## Cd3GeO5 [P4/nmm]
r2SCAN results
electron effective mass for density of states calculations: 0.21 m_e
conduction-band effective DOS at 300 K: 2.5e+18 cm⁻³
energy difference between the first and second conduction bands: 3.64 eV
hole eff. mass: 1.8 m_e
density of states effective mass of holes: 3.0 m_e
effective density of states for holes at T = 300 K: 1.3e+20 cm⁻³

## Li3CeY2Se6 [C2/m]
r2SCAN shifted to the HSE06 gap results
computed offset of the absorption onset above the band gap: 0.70 eV
threshold energy for direct absorption of 10 per micrometer: 5.10 eV
direct optical absorption coefficient α at λ = 589 nm: 0.00 per μm
maximum theoretical PV efficiency for a 0.5-micrometer-thick absorber (direct absorption only): 2.1 %

## CrPa(AsO4)2 [Cm]
HSE06 results
computed smallest valence-to-conduction band separation at the same k-point: 2.15 eV

## IrIn2Sn [Cmcm]
r2SCAN results
real dielectric function ε1(633 nm): 0.41
ε2 at 633 nm: 26

## Sc3Zr4Ti [Pmm2]
r2SCAN results
bulk modulus: 78 GPa

## C12H17NO4 [P-1]
HSE06 results
computed band gap: 3.31 eV

## Tl6ReCl12 [R-3]
r2SCAN+rVV10 results
volume per atom: 29.1 Å^3/atom

## NaMoSbO5 [P21/c]
r2SCAN shifted to the HSE06 gap results
threshold energy for direct absorption of 1 per micrometer: 4.50 eV
computed offset of the absorption onset above the band gap: 0.13 eV
threshold energy for direct absorption of 10 per micrometer: 4.51 eV
direct optical absorption coefficient α at λ = 589 nm: 0.00 per μm
maximum theoretical PV efficiency for a 0.5-micrometer-thick absorber (direct absorption only): 0.0 %